crystal  system  theory  remark  result
substrate-free HfO2 film 2 cation layers thick, cut parallel to the (111) plane of the monoclinic P21/c crystal  in-plane lattice constants optimized, areas taken before relaxation, unpassivated  r2SCAN+rVV10  not checked against measurements; the film left that phase as it relaxed, and what it became depends on the search  excess energy per surface area (mean of both faces, relative to the crystal) 1.158 J/m²; energy relative to the bulk monoclinic (P21/c) phase 877.7 meV per cation; magnitude of the difference between its faces' vacuum levels 0.00 eV
substrate-free ZrO2 film with a thickness of 8 cation layers, cut parallel to the (101) plane of the polar Pca21 crystal  polar axis c, with 1 × (3 O replaced by 2 N) on each face per 37 Å² cell, faces named by its polarization as cut  LDA on r2SCAN+rVV10 geometries  not checked against measurements; the film left that phase as it relaxed, and what it became depends on the search  excess energy per surface area (mean of both faces, relative to the crystal and free NH3 and H2O at 0 K) 3.732 J/m²; energy relative to the bulk monoclinic (P21/c) phase and free NH3 and H2O at 0 K 1119.8 meV per cation; energy change from the bare film (per 3 O replaced by 2 N, taking up NH3 and giving off H2O, negative if favorable) 3.956 eV; vacuum level at the polarization's positive face minus that at its negative face -0.05 eV
a free-standing (001) film of 6 cation layers cut from polar orthorhombic (Pca21) Hf0.5Zr0.5O2  polar axis c, Hf and Zr in alternate planes, at +3% biaxial strain, with 1 × (OH⁻ added on the positive face and H⁺ added on the negative face) per 28 Å² cell  r2SCAN+rVV10  not checked against measurements; includes the effect of the field from its faces' net charge  excess energy per surface area (mean of both faces, relative to the equally strained crystal and free H2O at 0 K) 1.415 J/m²; energy relative to the bulk monoclinic (P21/c) phase without strain and free H2O at 0 K 533.2 meV per cation